According to scalar-relativistic PBE0, the Be + La system (two neutral atoms in free space) (collision treated classically, repulsive wall only, lowest state found, as a function of relative translational energy) (remark: not checked against measurements) has an elastic momentum-transfer cross section Qm at 100 eV of 2.73 Å², an elastic momentum-transfer cross section Qm at 300 eV of 1.44 Å², an elastic momentum-transfer cross section Qm at 1000 eV of 0.638 Å² and an elastic momentum-transfer cross section Qm at 3000 eV of 0.262 Å². According to r2SCAN-D4/SMD//B3LYP-D4, the aqueous cleavage of the Si-O bond of Si(OH)3-OSi(OH)3 (a cluster model of SiO2) by water (helped by H2PO4⁻) (3 further explicit waters, etchant at 1 mol/L, associative path) (remark: this method missed its lab check) has a complexation free energy at 25 °C (reactant complex minus separated reactants) of -27.7 kJ/mol, a Gibbs free energy of the first transition state (Si-O bond formation and H transfer) relative to the separated reactants at 25 °C of 41.2 kJ/mol, a ΔG(INT) vs. separated reactants (adduct, 25 °C) of 34.8 kJ/mol, a Gibbs free energy of TS2 (Si–O bond cleavage with H transfer) relative to the separated reactants at 25 °C of 39.5 kJ/mol and a G(product complex) − G(separated reactants) at 25 °C of -8.5 kJ/mol. At the rev-vdW-DF2//r2SCAN+rVV10 level, the etch reaction CoCl2(s) + PEt3(g) → CoCl2(PEt3)(g) of bulk solid phase of CoCl2 [R-3m] (remark: only r2SCAN+rVV10 has a lab check's verdict; another spin state is close in energy) shows an overall reaction energy per atom removed of 0.33 eV. At the a collision-limit estimate on r2SCAN-D4//PBE0-D3(BJ) level, the gas-phase reaction LaCl3 → LaCl2 + Cl (remark: not checked against measurements) shows a log10 of the upper-bound first-order rate constant (s⁻¹) in the high-pressure limit at 200 °C of -40.6, a log10 of the upper-bound first-order rate constant (s⁻¹) in the high-pressure limit at 300 °C of -30.6 and a log10 of the upper-bound first-order rate constant (s⁻¹) in the high-pressure limit at 400 °C of -23.5. According to rev-vdW-DF2, dissociation of adsorbed HN(CH3)2 into N(CH3)2* and H* on Si-terminated TaSi2(10-12) has a breaking N-H bond distance at the TS of 1.61 Å, an imaginary frequency of the transition state (magnitude, rigid slab) of 930 cm-1, a total net Bader charge of the adsorbed species in the TS geometry of -0.74 e and a zero-point energy correction to the forward activation energy of -0.24 eV. At the DFT-r2SCAN level, off-center O on the Co site in cobalt monosilicide (CoSi) [P2_13, cubic] (remark: not checked against measurements; it's magnetic in only some functionals) shows an E_f − E_f,min for O sites, Co-rich limit bounded by zero native defect formation energy of 0.80 eV, an E_f − E_f,min for O sites, Si-rich limit bounded by zero native defect formation energy of 0.00 eV and a formation energy relative to the most stable O site, at the midpoint of the chemical potential range of 0.00 eV. According to HSE06-D3(BJ)//r2SCAN+rVV10, the reaction Zr(py)* + 4 F* → Zr vacancy + ZrF4(py)(g) (py = pyridine) at a top Zr atom (originally bonded to already come out onto the surface, 6.4 Å from its site, and has 6 F) on fluorinated monoclinic ZrO2(-111), with 18.0 F per nm² (in a rebuilt form of the surface, 1.33 nm² cell) (remark: not checked against measurements; includes a rearrangement of the surface; the surface has many rebuilt forms, and lower ones may exist; the surface is metastable, as it has a lower form) has an energy cost of releasing the etch product from the surface into the gas phase of 3.20 eV. At the harmonic transition-state theory on rev-vdW-DF2 level, the surface reaction MoF2(ads) + H(ads) → MoF(ads) + HF(ads) on Si-terminated hexagonal MoSi2(10-11) (remark: this method missed its lab check on barriers; the saddle is only one stage's, and another may be higher; DFT didn't follow the whole path) shows a 200 °C forward rate constant per site at unit coverages, log10(k/s⁻¹) of -0.5, a 300 °C forward rate constant per site at unit coverages, log10(k/s⁻¹) of 2.1, a 400 °C forward rate constant per site at unit coverages, log10(k/s⁻¹) of 3.9 and a log10 kb (s⁻¹ per site, unit coverages) at 300 °C of 8.9. At the CCSD(T)//ωB97X-D3(BJ) level, gaseous SiO (name: silicon monoxide) shows an ionization energy without geometry relaxation of 11.57 eV and an adiabatic IE of 11.55 eV. According to ωB97M-V/SMD//B3LYP-D4, the second intermediate in the aqueous cleavage of the Si-O bond of Si(OSiH3)(CH3)2-OSiH3 (a cluster model of a low-k organosilicate) by water (3 further explicit waters, in pure water, associative path; at this point: adduct) has a Si(central)–O(leaving) Wiberg index of 0.44, an IAO charge on the central Si atom of 1.63 e and an IAO charge on the leaving O of -1.02 e. At the rev-vdW-DF2 level, lone vanadium atom on a free-standing one-layer 1H-NbS2 membrane with one missing S atom in the top face (at the saddle point for penetration through the sheet) shows an E_def(sheet) of 3.86 eV. At the HSE06-D3//r2SCAN+rVV10 level, adsorbed TaBr5 on alpha-cristobalite SiO2(101), 4.9 single SiOH/nm² (non-dissociative adsorption, θ = 0.61 nm⁻²) (remark: the same calculation in r2SCAN+rVV10 missed its lab check) shows an adsorption energy, negative when adsorption is favourable of -1.25 eV.